| Compound | System | Functional | Length of the new Si-F bond in the product [Å] | Length of the new O-H bond in the product [Å] |
|---|---|---|---|---|
| α-quartz SiO2(0001) with 9.7 geminal silanols per nm² | etch step (*O)2Si(OH)2 + HF(g) → (*O)2SiF(OH) + H2O(g) (HF replacing OH, with a neighbouring group of the surface as the proton's relay), 1.44 nm² cell | r2SCAN+rVV10 | 1.59 | 0.96 |